DFT results

compound, system, functional, remark, result
amorphous In-Ga-Zn oxide (In:Ga:Zn = 2:1:3), "11 non-hydroxyl O atoms (those within 4 Å of the defect) at interstitial H (charge -1; as a hydroxyl; nearest metals Zn at 2.5 Å, Zn at 2.5 Å, Zn at 2.6 Å, In at 2.7 Å and In at 2.7 Å)", r2SCAN, "not checked against measurements; a learned potential made the glass; metals trap two of the electrons, and in HSE06 such forms are almost never as stable as charge +1; includes a lasting rearrangement of the glass; without the cell's charged background, about 0.2 eV higher per unit of positive charge", initial-state contribution to the mean oxygen 1s binding-energy shift from the same atoms in the absence of the defect -0.10 eV
ligand dissociation step on Ru(0001) (SiH2OC(CF3)(CHC(CF3)(O))* → hfac* + SiH2*), hfac: hexafluoroacetylacetonate, harmonic transition-state theory on rev-vdW-DF2, this method missed its lab check on barriers, "log10 of the forward rate constant in s⁻¹ at 200 °C 9.1; log10 of the forward rate constant in s⁻¹ at 300 °C 9.9; log10 of the forward rate constant in s⁻¹ at 400 °C 10.4; log10 of the reverse rate constant in s⁻¹ at 300 °C, per site at unit coverages 9.0"
substitutional fluorine impurity (F_O) in amorphous In-Ga-Zn-O of composition In:Ga:Zn = 2:1:1, "O position with an original first shell of Ga at 1.84 Å, Zn at 1.86 Å and In at 2.14 Å, EC − EF = 0, w.r.t. ½F2 and ½O2", r2SCAN, a learned potential made the glass; not checked against measurements; one site in one model; in a larger cell the conduction band may take its electrons; includes a lasting rearrangement of the glass, formation energy of the defect in the -1 charge state 0.64 eV
monoclinic (P21/c) ZrO2 with Gd on 12.5% of the cation sites and compensating vacancies on 3.12% of the O sites, "clamped to the polar phase's (111) plane at +2% biaxial strain, in its own lowest orientation, one quasi-random Zr28Gd4O62 cell", r2SCAN+rVV10, not checked against measurements, shortest axis of the pseudocubic unit cell 5.052 Å; middle pseudocubic lattice parameter 5.180 Å; largest pseudocubic lattice parameter 5.367 Å
surface reaction C2H5* + O* ⟶ CH3CH* + OH* on the Ir(111) slab, -, r2SCAN+rVV10//rev-vdW-DF2, not checked against measurements, "energy change of the surface reaction, each species adsorbed on its own 0.05 eV"
amorphous In-Ga oxide (In:Ga = 1:1), "O atom (bonded to 1 In and 2 Ga; 3.20 Å from the defect) at an O vacancy holding two H (charge 0; as two H on metals; the missing O was bonded to 1 In and 2 Ga; nearest metals Ga at 1.9 Å, Ga at 2.0 Å, In at 2.2 Å, In at 3.5 Å and Ga at 3.7 Å)", r2SCAN, such values missed their lab check; a learned potential made the glass, ¹⁷O quadrupole coupling constant (C_Q) 4.85 MHz; asymmetry parameter η of the electric field gradient tensor 0.84
monoclinic (P21/c) ZrO2 with Sc on 6.25% of the cation sites and compensating vacancies on 1.56% of the O sites, "clamped to the polar phase's (001) plane at +1% biaxial strain, in its own lowest orientation, one quasi-random Zr30Sc2O63 cell", r2SCAN+rVV10, -, "angle between the a and c axes of the monoclinic cell (β) 99.0 °; cell volume normalized per cation site 35.17 Å³; σin-plane, mean (+ tensile, − compressive) 3.0 GPa"
the product complex of the gas-phase silylation WBr5 + SiH4 → W(SiH3)Br4 + HBr, doublet, ωB97X-D3(BJ), -, "entropy with respect to the infinitely separated reactants (298 K, 1 bar) -129.2 J/(mol K); length of the additional W-H bond between the two reactants 1.93 Å; W–H Mayer BO (additional inter-reactant bond) 0.38; length of the additional Br-Si bond between the two reactants 2.84 Å; Br–Si Mayer BO (additional inter-reactant bond) 0.27; Hirshfeld charge of the first reactant fragment -0.13 e"